{"compound": "AsBi3Mg2", "space_group": "No. 5", "method": "r2SCAN meta-GGA", "volume [Å3/atom]": 30.9}
{"compound": "AlCu2Ga3O8", "space_group": "No. 166", "method": "GGA-PBEsol", "volume [Å3/atom]": 10.1}
{"compound": "O2SbY2", "space_group": "No. 139", "system": "at the lattice parameters of Y2BiO2", "method": "HSE06 hybrid DFT", "remark": "without LO-TO splitting", "maximum zone-center phonon frequency (no LO-TO splitting) [cm⁻¹]": 537}
{"compound": "BaSrAuSb", "space_group": "F-43m", "method": "PBEsol+D3(BJ)", "calculated minimum vertical band gap [eV]": 0.820}
{"compound": "PbTe3", "space_group": "P4/mmm", "system": "on the lattice of SnTe3", "method": "DFT-LDA", "lowest optical phonon frequency at Γ (imaginary shown as negative) [cm⁻¹]": 35.17}
{"compound": "AlCl2F2K", "space_group": "No. 123", "method": "HSE06 hybrid DFT", "calculated minimum vertical band gap [eV]": 6.921}
{"compound": "AuLaTe2", "space_group": "No. 58", "method": "HSE06 hybrid DFT", "volume [Å3/atom]": 35.0}
{"compound": "PdTa2S4Se2", "space_group": "C2/m", "method": "rev-vdW-DF2", "volume [Å3/atom]": 20.2}